Within HSE06 ΔSCF on r2SCAN+rVV10 geometries, an N atom (in C6H18N3Ti; bonded to 2 C and Ti; one of 2 alike) of the adsorbed product of the step O-H* + Ti(NMe2)4 → O-Ti(NMe2)3* + HNMe2 on hydroxylated β-Ga2O3(010), with 5.8 terminal OH and 5.8 bridging OH per nm² (coverage 0.73 per nm²) (remark: its lab check passed, but had no case like this; the product may have lower forms) is found to have a core-level N 1s binding energy (from the vacuum level of the adsorbate-free surface, calibrated to one measured line) of 402.72 eV. An N atom (in a molecule with no bond to the surface; bonded to H and 2 Si; accepting an H bond from O, donating an H bond to O) of intact adsorbed SiMe3(NHSiMe3) on non-crystalline HfO2 carrying 6.7 OH per nm² of surface (adsorption density 0.84 nm⁻²) was studied in PBEsol ΔSCF on r2SCAN+rVV10 geometries (remark: its lab check passed, but had no case like this; one small patch, and a learned potential made the glass), where its core-level N 1s binding energy (from the vacuum level of the adsorbate-free surface, calibrated to one measured line) equals 402.62 eV.